Calculations on hexagonal TiNiGe [P6₃mc, hexagonal] with r²SCAN yield an E_form of -0.70 eV atom⁻¹.